DFT results

r2SCAN+rVV10 with HSE06 band edges run on β-W(110)/Sr2Ta2O7(010) Schottky contact (remark: this method failed a lab check: a barrier's change between two metals on one substrate) finished: n-type Schottky barrier height = 0.0195 eV, p-type Schottky barrier height = 4.34 eV
r2SCAN+rVV10 with HSE06 band edges run on CuMnAs(110)/AlN(0001)A Schottky contact (remark: this method failed a lab check: a barrier's change between two metals on one substrate) finished: n-type Schottky barrier height = 2.07 eV, p-type Schottky barrier height = 3.57 eV